{"formula": "Ba2CaCu2Si2", "sg": "P-3m1, trigonal", "xc": "r2SCAN+rVV10", "largest atom-resolved magnetic moment [μB]": 0.06, "volume magnetization μ_0M [T]": 0.05}
{"formula": "RbNa2Ba2H5Br2", "sg": "I4/mmm", "xc": "DFT (r2SCAN)", "mean atomic volume [Å^3/atom]": 22.1}
{"formula": "Mg9Ir2Te59O130", "sg": "P1, triclinic", "xc": "hybrid DFT (HSE06)", "computed E_g [eV]": 2.70}
{"formula": "AgCuGaBS4", "sg": "P2221", "case": "P on S's site", "xc": "r2SCAN+rVV10", "room-temperature linewidth of the acceptor emission band [eV]": 0.20}
{"formula": "CuAl3O6", "sg": "C2, monoclinic", "xc": "r2SCAN+U", "bulk modulus B_0 [GPa]": 241}
{"formula": "skippenite (Bi2TeSe2)", "sg": "R-3m", "case": "(0001) surface", "xc": "RPBE", "E_ad of H using RPBE [eV]": 1.17}
{"formula": "ThPd3", "sg": "Pm-3m, cubic", "xc": "DFT (r2SCAN)", "crystal density [g/cc]": 12.38, "cohesive energy [eV/atom]": 5.47, "N(E_F) [per eV per atom]": 0.384}
{"formula": "HfTa8Al", "sg": "C2/m, monoclinic", "xc": "DFT (r2SCAN)", "ΔH_f [eV/atom]": -0.01}
{"formula": "Tm3Pt2Ga9", "sg": "Immm, orthorhombic", "case": "(112)-oriented surface", "xc": "DFT (r2SCAN)", "work function Φ [eV]": 3.94}
{"formula": "Li2BeS2", "sg": "Ibam", "xc": "DFT (r2SCAN)", "ΔH_f [eV/atom]": -1.32}
{"formula": "Sn8Ge23TcTe32", "sg": "Cm, monoclinic", "xc": "r2SCAN+rVV10", "mean atomic volume [Å^3/atom]": 28.6}
{"formula": "CuBe2P2N5", "sg": "C222_1, orthorhombic", "xc": "DFT (r2SCAN)", "ΔH_f [eV/atom]": -0.71}
{"formula": "AsSeF", "sg": "Pmn21", "xc": "hybrid DFT (HSE06)", "computed E_g [eV]": 2.58}
{"formula": "Li31GdPO8Cl15", "sg": "P4mm, tetragonal", "xc": "DFT (r2SCAN)", "crystal density [g/cc]": 2.29, "decomposition energy ΔE_d (compound minus competing phases) [meV/atom]": 59, "cohesive energy [eV/atom]": 3.72}
{"formula": "Mg2SnSiN4", "sg": "Pc, monoclinic", "case": "(100)-oriented surface", "xc": "DFT (r2SCAN)", "specific surface energy [J m-2]": 1.92}
{"formula": "Tl2Pb2Te3", "sg": "R-3m, rhombohedral", "xc": "DFT (r2SCAN)", "shear modulus G [GPa]": 17, "Young's modulus of elasticity [GPa]": 42}